We ran r²SCAN on HSE06 geometries on a defect pair of a hydrogen interstitial and a nitrogen-for-oxygen substitution (H_i–N_O) in hexagonal lanthana (charge -1, spin 1/2, on the O site with 6 La at a mean 2.73 Å, about C3v symmetry, nucleus: La with 7 O at 2.30 to 2.78 Å, 4.6 Å from the atom with the most spin, mean of 3 alike) (remark: hardly checked against measurements for such a metal; this charge is never the stable one; the orbital term is left out, and may be large; the isotropic part lacks core polarization) and found that its isotropic hyperfine constant a_iso of ¹³⁹La is 16.2 MHz and its b(¹³⁹La) (A∥ = a_iso + 2b) is -0.34 MHz.